First-principles data

Within r2SCAN shifted to the HSE06 gap, CsAlSiO4 (Pna21) is found to have an onset of direct absorption at 1 per μm of 7.80 eV, a calculated onset above band gap of 1.40 eV, an onset of direct absorption at 10 per μm of 8.21 eV, a direct absorption at 589 nm of 0.00 per μm and an efficiency of an ideal solar cell 0.5 μm thick by direct absorption of 0.0 %.

tetragonal Mg₁₅O₁₆Zn (#123) was studied in r2SCAN shifted to the HSE06 gap, where its onset of direct absorption at 1 per μm equals 6.38 eV, its calculated onset above band gap equals 0.30 eV, its onset of direct absorption at 10 per μm equals 6.85 eV, its direct absorption at 589 nm equals 0.00 per μm and its efficiency of an ideal solar cell 0.5 μm thick by direct absorption equals 0.0 %.

tetragonal AsO₁₀V₃ (#115) was studied in r2SCAN+rVV10 shifted to the HSE06 gap, where its onset of direct absorption at 1 per μm equals 3.16 eV, its calculated onset above band gap equals 0.13 eV, its onset of direct absorption at 10 per μm equals 3.98 eV, its direct absorption at 589 nm equals 0.00 per μm and its efficiency of an ideal solar cell 0.5 μm thick by direct absorption equals 3.1 %.

Within r2SCAN+U shifted to the HSE06 gap, monoclinic Cs₂F₆NaV (#12) is found to have an onset of direct absorption at 1 per μm of 7.22 eV, a calculated onset above band gap of 3.58 eV, an onset of direct absorption at 10 per μm of 7.61 eV, a direct absorption at 589 nm of 0.00 per μm and an efficiency of an ideal solar cell 0.5 μm thick by direct absorption of 0.1 %.